First-principles data

With HSE, we obtain for ordered CuInSe1.75S0.25 (Imm2) (uniaxial strain ∥ [010]: -1.2%) a calculated E_gap of 0.76 eV.
Calculations on SrPdBr6 (R-3m) with GLLB-SC yield a calculated E_gap of 0.93 eV.
Calculations on Cs2BaCdAs2 (C2) with GGA-PBEsol yield a calculated E_gap of 0.48 eV.
With GW (G₀W₀@HSE06), we obtain for C6H4F8N2O6 (P-1) (+0.8% biaxial strain in the (100) plane) a calculated E_gap of 9.69 eV.
Calculations on CsMnOSe (P4/nmm) (lattice fixed to that of TlMnOSe) with HSE yield a calculated E_gap of 0.00 eV.
Calculations on Sb2STe2 (Imm2) (on the lattice of In2STe2) with BLYP yield a calculated E_gap of 0.00 eV.
Calculations on C4Cl3CoO4Ge (R3) (under 1 GPa pressure) with optB88-vdW yield a calculated E_gap of 2.74 eV.
With HSE, we obtain for Al (Pm-3n) a calculated E_gap of 0.00 eV. Experimentally, Al (Fm-3m) has a band gap of 0 eV (a metal, no gap).
Calculations on Nb (uniaxial strain ∥ [001]: -1%) with GGA-PBEsol yield a calculated E_gap of 0.00 eV. In experiments on unstrained Nb (Im-3m), the band gap is 0 eV (a metal, no gap).
Calculations on Ni5GaSe2 (I4/mmm) ((001) biaxial strain, ε = -3%) with DFT-LDA yield a calculated E_gap of 0.00 eV.
With r²SCAN, we obtain for Be2ZnS2Se (Cmc21) a calculated E_gap of 3.53 eV.
With HSE06+D3(BJ), we obtain for ordered HfS1.5Se0.5 (R3m) (lattice fixed to that of Mo2S3Se) a calculated E_gap of 0.00 eV.